With LDA, we obtain for LaPd3S4 (space group Pm-3n) a ρ_calc of 6.69 g/cm³, an energy above the lowest-energy combination of other phases of -51 meV atom⁻¹ and a DOS at the Fermi level of 0.46 per eV per atom.